Computed values

Q: What does r2SCAN+U give for Cs2KMo3F12 in R-3m?
A: The Bader partial charge averaged over Cs sites is 0.95 e, the Bader partial charge averaged over K sites is 0.91 e, the Bader partial charge averaged over Mo sites is 2.18 e and the Bader partial charge averaged over F sites is -0.78 e.

Q: What does DFT-r2SCAN give for SrCr5Se8 in Cm?
A: The Bader partial charge averaged over Sr sites is 1.54 e, the Bader partial charge averaged over Cr sites is 1.23 e and the Bader partial charge averaged over Se sites is -0.96 e.

Task: estimate the DFT-r2SCAN result for LiBC4O8 in Pnma.
Answer: Bader partial charge averaged over Li sites 0.92 e, Bader partial charge averaged over B sites 2.42 e, Bader partial charge averaged over C sites 1.75 e and Bader partial charge averaged over O sites -1.29 e

Q: What does DFT-r2SCAN give for Co6AgP4 in P-6m2?
A: The Bader partial charge averaged over Co sites is 0.22 e, the Bader partial charge averaged over Ag sites is 0.32 e and the Bader partial charge averaged over P sites is -0.41 e.

Task: estimate the DFT-r2SCAN result for UHg2 in P6/mmm.
Answer: Bader partial charge averaged over U sites 1.21 e and Bader partial charge averaged over Hg sites -0.61 e

Task: estimate the DFT-r2SCAN result for Li2In5 in P4/mbm.
Answer: Bader partial charge averaged over Li sites 0.86 e and Bader partial charge averaged over In sites -0.35 e

Task: estimate the r2SCAN+rVV10 result for RbTlPb2I6 in R3.
Answer: Bader partial charge averaged over Rb sites 0.85 e, Bader partial charge averaged over Tl sites 0.63 e, Bader partial charge averaged over Pb sites 1.02 e and Bader partial charge averaged over I sites -0.59 e

Q: What does DFT-r2SCAN give for Au3GaSn2 in I4/mmm?
A: The Bader partial charge averaged over Au sites is -0.74 e, the Bader partial charge averaged over Ga sites is 0.64 e and the Bader partial charge averaged over Sn sites is 0.79 e.

Q: What does DFT-r2SCAN give for MgIr2Ge2 in P4/nmm?
A: The Bader partial charge averaged over Mg sites is 1.65 e, the Bader partial charge averaged over Ir sites is -1.23 e and the Bader partial charge averaged over Ge sites is 0.40 e.

Task: estimate the r2SCAN+rVV10 result for AgSnGeTe3 in P2_1/m.
Answer: Bader partial charge averaged over Ag sites 0.11 e, Bader partial charge averaged over Sn sites 0.68 e, Bader partial charge averaged over Ge sites 0.39 e and Bader partial charge averaged over Te sites -0.39 e

Q: What does DFT-r2SCAN give for Sc2RhGeSi in C2/m?
A: The Bader partial charge averaged over Sc sites is 1.55 e, the Bader partial charge averaged over Rh sites is -1.40 e, the Bader partial charge averaged over Ge sites is -1.48 e and the Bader partial charge averaged over Si sites is -0.23 e.

Task: estimate the r2SCAN+rVV10 result for Au4ICl3 in Cmm2.
Answer: Bader partial charge averaged over Au sites 0.25 e, Bader partial charge averaged over I sites 0.03 e and Bader partial charge averaged over Cl sites -0.35 e